Calculated properties

crystal & method & remark & log10 of the rate per molecule in s⁻¹ under 100 Pa of the co-reactant (200 °C) & log10 of the rate per molecule in s⁻¹ under 100 Pa of the co-reactant (300 °C) & log10 of the rate per molecule in s⁻¹ under 100 Pa of the co-reactant (400 °C) \\
\hline
gas-phase reaction MoOBr4 + NH3 → MoOBr3(NH2) + HBr & transition-state theory on r2SCAN-D4//ωB97M-V & not checked against measurements; the saddle lies below the separated products; the program warned about an electronic state; the barrier from the reactants' complex may be much higher & -0.5 & 0.0 & 0.4 \\
gas-phase reaction Si(nPr)(OMe)3 + NH3 → Si(NH2)(OMe)3 + C3H8 & transition-state theory on PBE0-D3(BJ) & not checked against measurements; the barrier from the reactants' complex may be much higher & -21.1 & -17.1 & -14.3 \\
gas-phase reaction MoCpH(CO)3 + NH3 → MoCp(NH2)(CO)3 + H2 & transition-state theory on ωB97M(2)//PBE0-D3(BJ) & not checked against measurements; the barrier from the reactants' complex may be much higher & -28.8 & -23.3 & -19.5 \\
gas-phase reaction Ta(NMe2)5 + H2O → Ta(NMe2)4(OH) + HNMe2 & transition-state theory on PBE0-D3(BJ) & not checked against measurements; the reactants first form a complex; the barrier from the reactants' complex may be much higher & 2.7 & 2.6 & 2.5 \\